Computed values

Crystal & Functional & Remark & Result \\
\hline
the gas-phase reaction ZrF → Zr + F & ωB97M(2)//PBE0-D3(BJ) & not checked against measurements; a ground state's spin is unsure; spin-orbit coupling is treated only roughly & bond dissociation enthalpy at 298 K 616.4 kJ/mol \\
gas-phase reaction Hf(NMe2)4(NMe3) → Hf(NMe2)4 + NMe3 & ωB97M(2)//PBE0-D3(BJ) & not checked against measurements & bond dissociation enthalpy at 298 K 44.2 kJ/mol \\
the gas-phase reaction Sc(nPr)3 → Sc(nPr)2 + nPr & CCSD(T)//PBE0-D3(BJ) & not checked against measurements & bond dissociation enthalpy at 298 K 306.8 kJ/mol \\
gas-phase reaction HfCl3(StBu) → HfCl3 + StBu & PBE0-D3(BJ) & not checked against measurements & bond dissociation enthalpy at 298 K 373.5 kJ/mol; reaction entropy at 298 K and 1 bar 175 J/(mol K) \\
gas-phase reaction NiCp(allyl) → Ni(allyl) + Cp & CCSD(T)//PBE0-D3(BJ) & not checked against measurements; a large T1 diagnostic & bond dissociation enthalpy at 298 K 445.2 kJ/mol \\
gas-phase reaction InH3(C2H4) → InH3 + C2H4 & ωB97M(2)//PBE0-D3(BJ) & this method missed its lab check & bond dissociation enthalpy at 298 K 33.7 kJ/mol \\
gas-phase reaction Ti(MeCp)(OEt)3 → Ti(MeCp)(OEt)2 + OEt & ωB97M(2)//PBE0-D3(BJ) & not checked against measurements & bond dissociation enthalpy at 298 K 368.2 kJ/mol \\
gas-phase reaction MoO2Br2 → MoOBr2 + O & PBE0-D3(BJ) & not checked against measurements & bond dissociation enthalpy at 298 K 568.6 kJ/mol; reaction entropy at 298 K and 1 bar 159 J/(mol K) \\